According to PBE+D3(BJ), a sheet of beta-indium(II) selenide (3-layer) has a nearest-neighbor distance averaged over all atoms of 2.661 Å, a separation of the outermost nuclei along the surface normal of 22.12 Å and a mean interlayer spacing ⟨d⟩ of 8.371 Å.